ordered SnS₁.₂₅Se₀.₇₅ (Cm), ordered Cm structure with 54% unlike-atom pairs | LDA | total energy minus that of the Cm configuration in which 33% of pairs are unlike: -3.597 meV per atom
Ga3AlN4 (Cm), Cm order with 29% unlike pairs | revPBE+D3(BJ) (remark: doubtful: it includes the strain energy of another functional's geometry) | total energy minus that of the Cm configuration in which 33% of pairs are unlike: -1.084 meV per atom
ordered Cd₀.₆Hg₀.₂Zn₀.₂Se (Cm), ordered Cm structure with 67% unlike-atom pairs | PET-OMAD-S (machine-learned potential) | total energy minus that of the Cm configuration in which 33% of pairs are unlike: 0.843 meV per atom
Sn2S3Se (Cm), Cm order with 38% unlike pairs | PBE+D3(BJ) | total energy minus that of the Cm configuration in which 33% of pairs are unlike: 0.740 meV per atom
ordered HfSe₁.₂₅Te₀.₇₅ (Cm), ordered Cm structure with 50% unlike-atom pairs | optB88-vdW (remark: doubtful: it includes the strain energy of another functional's geometry) | total energy minus that of the Cm configuration in which 33% of pairs are unlike: 1.361 meV per atom